According to SCAN, eta-AuSn4 in Ccce has a near-Fermi-level density of states (DOS, window half-width ≈ 0.4 eV) of 0.394 states/eV per atom.